Computed values

formula & case & theory & remark & result \\
\hline
noncentrosymmetric orthorhombic Pca2₁ polymorph of ZrO2 & (101)-oriented film under +3% epitaxial (biaxial) strain, coherent switching by the shift-across (SA) path through Pbcm & r2SCAN meta-GGA & not checked against measurements & energy barrier for polarization reversal 191.0 meV per formula unit; half of the polarisation reversal 2P_s along the c-axis 78.6 μC/cm² \\
Mg-Hf co-doped wurtzite GaN with 16.7% Mg and 16.7% Hf on the cation sites & film orientation (0001), biaxial strain -2%, one Ga32Mg8Hf8N48 SQS, switching path: uniform, via layered hexagonal & HSE06 on r2SCAN+rVV10 geometries & not checked against measurements & energy barrier for polarization reversal 464.3 meV per formula unit \\
polar orthorhombic (Pca21) ZrO2 with Y on 6.25% of the cation sites and Nb on 6.25% of the cation sites & (001) film at +2% biaxial strain, one quasi-random Zr28Y2Nb2O64 cell, uniform polarization reversal through the tetragonal structure & DFT-LDA & not checked against measurements; the tetragonal structure is no minimum here, so the path may pass by others & energy barrier for polarization reversal 25.3 meV per formula unit; E_reversed − E_initial (dopants fixed in place) -3.0 meV per formula unit; half of the polarisation reversal 2P_s along the c-axis 49.5 μC/cm² \\
polar orthorhombic (Pca21) Hf0.25Zr0.75O2 with Sc on 6.25% of the cation sites and compensating vacancies on 1.56% of the O sites & stress-free, one quasi-random Zr23Hf7Sc2O63 cell, uniform polarization reversal with oxygen crossing the cation planes, through Pbcm & r2SCAN+rVV10 & not checked against measurements & energy barrier for polarization reversal 139.8 meV per formula unit; E_reversed − E_initial (dopants fixed in place) 1.6 meV per formula unit; half of the polarisation reversal 2P_s along the c-axis 66.5 μC/cm² \\
wurtzite GaN with Zn on 6.25% of the cation sites and W on 2.08% of the cation sites & stress-free, one quasi-random Ga44Zn3WN48 cell, lowest unconstrained path found for polarization reversal in 48 formula units & r2SCAN meta-GGA & not checked against measurements & energy barrier for polarization reversal 103.9 meV per formula unit \\
Hf0.5Zr0.5O2 (polar orthorhombic Pca2₁) doped with Zn on 3.12% of the cation sublattice and charge-balanced by vacancies on 1.56% of O sites & biaxially strained (0%) (001) film, single Zr16Hf15ZnO63 SQS, coherent polarization reversal by exchange of the polar and nonpolar spacer layers & r2SCAN+rVV10 & not checked against measurements & energy barrier for polarization reversal 54.0 meV per formula unit; E_reversed − E_initial (dopants fixed in place) 16.9 meV per formula unit; half of the polarisation reversal 2P_s along the c-axis 50.6 μC/cm² \\
Ca-Zr co-doped wurtzite Al0.75Sc0.25N with 8.33% Ca and 8.33% Zr on the cation sites & σ = 0, Al28Sc12Zr4Ca4N48 SQS (one configuration), homogeneous P reversal, wurtzite → h-BN-like → inverted wurtzite & DFT-LDA & not checked against measurements & energy barrier for polarization reversal 41.9 meV per formula unit; E_reversed − E_initial (dopants fixed in place) 7.9 meV per formula unit; half of the polarisation reversal 2P_s along the c-axis 97.4 μC/cm² \\
Li-Nb co-doped wurtzite GaN with 16.7% Li and 16.7% Nb on the cation sites & σ = 0, Ga32Li8Nb8N48 SQS (one configuration), homogeneous P reversal, wurtzite → h-BN-like → inverted wurtzite & r2SCAN meta-GGA & not checked against measurements; a structure has almost no gap, so the k-mesh may be too coarse & energy barrier for polarization reversal 183.3 meV per formula unit; E_reversed − E_initial (dopants fixed in place) -7.8 meV per formula unit \\
polar orthorhombic (Pca21) HfO2 with Ag on 6.25% of the cation sites and compensating vacancies on 4.69% of the O sites & stress-free, one quasi-random Hf30Ag2O61 cell, uniform polarization reversal with oxygen crossing the cation planes, through Pbcm & r2SCAN+rVV10 & not checked against measurements & energy barrier for polarization reversal 180.5 meV per formula unit; E_reversed − E_initial (dopants fixed in place) 18.5 meV per formula unit; half of the polarisation reversal 2P_s along the c-axis 65.0 μC/cm² \\
Pca21-phase Hf0.5Zr0.5O2 doped with 3.12% Al and 3.12% Gd (cation-site basis) and containing 1.56% compensating O vacancies (O-site basis) & stress-free boundary conditions, one quasirandom Hf15Zr15AlGdO63 simulation cell, whole-cell polarization switching that swaps polar and spacer layers & HSE06 on r2SCAN+rVV10 geometries & not checked against measurements; the band's highest image may be no saddle; may be too low, as this method's own top may lie elsewhere; another path to the same state is lower & energy barrier for polarization reversal 33.6 meV per formula unit \\
wurtzite Zn0.67Mg0.33O with Si on 2.08% of the cation sites and compensating vacancies on 2.08% of the cation sites & stress-free, one quasi-random Zn30Mg16SiO48 cell, uniform polarization reversal through the layered hexagonal structure & r2SCAN meta-GGA & not checked against measurements & energy barrier for polarization reversal 52.2 meV per formula unit; E_reversed − E_initial (dopants fixed in place) 1.0 meV per formula unit; half of the polarisation reversal 2P_s along the c-axis 81.7 μC/cm² \\
wurtzite ZnO with 8.33% Be on the cation sublattice & film orientation (0001), biaxial strain +3%, one Zn44Be4O48 SQS, switching path: uniform, via layered hexagonal & r2SCAN+rVV10 & not checked against measurements & energy barrier for polarization reversal 126.9 meV per formula unit; E_reversed − E_initial (dopants fixed in place) 0.1 meV per formula unit; half of the polarisation reversal 2P_s along the c-axis 75.0 μC/cm² \\
wurtzite GaN with Gd on 33.3% of the cation sites & (0001) film at -2% biaxial strain, one quasi-random Ga32Gd16N48 cell, uniform polarization reversal through the layered hexagonal structure & DFT-LDA & not checked against measurements & energy barrier for polarization reversal 412.6 meV per formula unit; E_reversed − E_initial (dopants fixed in place) 3.0 meV per formula unit \\
HfO2 (polar orthorhombic Pca2₁) doped with Gd on 6.25% of the cation sublattice and charge-balanced by vacancies on 1.56% of O sites & biaxially strained (-2%) (001) film, single Hf30Gd2O63 SQS, coherent polarization reversal by exchange of the polar and nonpolar spacer layers & HSE06 on r2SCAN+rVV10 geometries & not checked against measurements & energy barrier for polarization reversal 64.2 meV per formula unit \\
wurtzite AlN with Zn on 8.33% of the cation sites and Sn on 8.33% of the cation sites & stress-free, one quasi-random Al40Zn4Sn4N48 cell, uniform polarization reversal through the layered hexagonal structure & r2SCAN+rVV10 & not checked against measurements & energy barrier for polarization reversal 259.9 meV per formula unit; E_reversed − E_initial (dopants fixed in place) 2.7 meV per formula unit; half of the polarisation reversal 2P_s along the c-axis 131.5 μC/cm² \\
wurtzite AlN with 8.33% Y on the cation sublattice & (0001) film biaxially strained by +1%, one Al44Y4N48 SQS, P reversal in 48 f.u., lowest path found, path unconstrained & DFT-LDA & not checked against measurements & energy barrier for polarization reversal 69.9 meV per formula unit \\
Sn-doped wurtzite Zn0.67Mg0.33O with Sn on 4.17% of cation sites and charge-compensating vacancies on 4.17% of cation sites & σ = 0, Zn28Mg16Sn2O48 SQS (one configuration), homogeneous P reversal, wurtzite → h-BN-like → inverted wurtzite & DFT-LDA & not checked against measurements & energy barrier for polarization reversal 20.7 meV per formula unit; E_reversed − E_initial (dopants fixed in place) -1.7 meV per formula unit; half of the polarisation reversal 2P_s along the c-axis 70.2 μC/cm² \\
Zn-Hf co-doped wurtzite GaN with 16.7% Zn and 16.7% Hf on the cation sites & film orientation (0001), biaxial strain 0%, one Ga32Zn8Hf8N48 SQS, switching path: uniform, via layered hexagonal & DFT-LDA & not checked against measurements & energy barrier for polarization reversal 371.0 meV per formula unit; E_reversed − E_initial (dopants fixed in place) -4.4 meV per formula unit; half of the polarisation reversal 2P_s along the c-axis 125.6 μC/cm² \\
wurtzite AlN with 4.17% of the anions replaced by P & stress-free conditions, Al48P2N46 computational cell, 48 formula units reversing polarization by the lowest-barrier unconstrained path located & HSE06 on r2SCAN+rVV10 geometries & not checked against measurements & energy barrier for polarization reversal 91.0 meV per formula unit \\
polar orthorhombic (Pca21) ZrO2 with V on 3.12% of the cation sites and N on 1.56% of the anion sites & stress-free, one quasi-random Zr31VO63N cell, uniform polarization reversal through the tetragonal structure & DFT-LDA & not checked against measurements & energy barrier for polarization reversal 37.8 meV per formula unit; E_reversed − E_initial (dopants fixed in place) 2.8 meV per formula unit; half of the polarisation reversal 2P_s along the c-axis 54.2 μC/cm² \\
HfO2:(La,Ta) in the polar Pca2₁ phase, on 6.25% and 6.25% of cation sites respectively & (001) film biaxially strained by +2%, one Hf28La2Ta2O64 SQS, P reversal in 32 f.u., lowest path found, path unconstrained & r2SCAN meta-GGA & not checked against measurements; the path passes a structure below both polar states & energy barrier for polarization reversal 1.5 meV per formula unit \\
HfO2 (polar orthorhombic Pca2₁) doped with In on 6.25% of the cation sublattice and charge-balanced by vacancies on 1.56% of O sites & (001) film biaxially strained by 0%, one Hf30In2O63 SQS, P reversal in 32 f.u., lowest path found, path unconstrained & r2SCAN+rVV10 & not checked against measurements; the path passes a structure below both polar states & energy barrier for polarization reversal 39.8 meV per formula unit \\
HfO2:(Y,W) in the polar Pca2₁ phase, on 12.5% and 6.25% of cation sites respectively & stress-free boundary conditions, one quasirandom Hf26Y4W2O64 simulation cell, whole-cell polarization switching that swaps polar and spacer layers & r2SCAN meta-GGA & not checked against measurements; another path to the same state is lower & energy barrier for polarization reversal 43.6 meV per formula unit \\
Ge-doped polar orthorhombic Hf0.75Zr0.25O2 (Pca2₁) with Ge on 6.25% of cation sites & no applied stress, one quasirandom Hf23Zr7Ge2O64 supercell, lowest-energy route found for polarity inversion of 32 f.u., path unconstrained & DFT-LDA & not checked against measurements & energy barrier for polarization reversal 31.4 meV per formula unit \\
Hf0.5Zr0.5O2:(Mg,Nb) in the polar Pca2₁ phase, on 6.25% and 12.5% of cation sites respectively & no applied stress, one quasirandom Hf13Zr13Nb4Mg2O64 supercell, lowest-energy route found for polarity inversion of 32 f.u., path unconstrained & HSE06 on r2SCAN+rVV10 geometries & not checked against measurements & energy barrier for polarization reversal 28.5 meV per formula unit \\
polar orthorhombic (Pca21) Hf0.5Zr0.5O2 with Tb on 12.5% of the cation sites and compensating vacancies on 3.12% of the O sites & stress-free, one quasi-random Hf14Zr14Tb4O62 cell, lowest unconstrained path found for polarization reversal in 32 formula units & HSE06 on r2SCAN+rVV10 geometries & not checked against measurements & energy barrier for polarization reversal 71.5 meV per formula unit \\
polar orthorhombic (Pca21) Hf0.5Zr0.5O2 with Al on 6.25% of the cation sites and Ta on 6.25% of the cation sites & (001) film at -2% biaxial strain, one quasi-random Hf14Zr14Al2Ta2O64 cell, uniform polarization reversal with oxygen crossing the cation planes, through Pbcm & HSE06 on r2SCAN+rVV10 geometries & not checked against measurements & energy barrier for polarization reversal 150.9 meV per formula unit \\
wurtzite GaN with 2.08% of the anions replaced by P & mechanically free, Ga48PN47 cell, homogeneous polarity inversion along the layered hexagonal pathway & HSE06 on r2SCAN+rVV10 geometries & not checked against measurements & energy barrier for polarization reversal 492.3 meV per formula unit \\
Be-Sn co-doped wurtzite GaN with 8.33% Be and 8.33% Sn on the cation sites & σ = 0, Ga40Be4Sn4N48 SQS (one configuration), homogeneous P reversal, wurtzite → h-BN-like → inverted wurtzite & HSE06 on r2SCAN+rVV10 geometries & not checked against measurements & energy barrier for polarization reversal 424.3 meV per formula unit \\
HfO2 (polar orthorhombic Pca2₁) doped with La on 6.25% of the cation sublattice and charge-balanced by vacancies on 1.56% of O sites & biaxially strained (+2%) (001) film, single Hf30La2O63 SQS, coherent polarization reversal through the tetragonal structure & DFT-LDA & not checked against measurements; the tetragonal structure is no minimum here, so the path may pass by others & energy barrier for polarization reversal 67.9 meV per formula unit; E_reversed − E_initial (dopants fixed in place) 37.8 meV per formula unit; half of the polarisation reversal 2P_s along the c-axis 44.6 μC/cm² \\
polar orthorhombic (Pca21) Hf0.25Zr0.75O2 with Ca on 3.12% of the cation sites and compensating vacancies on 1.56% of the O sites & stress-free, one quasi-random Zr24Hf7CaO63 cell, uniform polarization reversal with the polar and spacer layers swapping roles & DFT (PBEsol) & not checked against measurements & energy barrier for polarization reversal 45.4 meV per formula unit; E_reversed − E_initial (dopants fixed in place) 17.4 meV per formula unit; half of the polarisation reversal 2P_s along the c-axis 49.8 μC/cm² \\
wurtzite ZnS with Ca on 8.33% of the cation sites & stress-free, one quasi-random Zn44Ca4S48 cell, uniform polarization reversal through the layered hexagonal structure & HSE06 on r2SCAN+rVV10 geometries & not checked against measurements & energy barrier for polarization reversal 281.0 meV per formula unit \\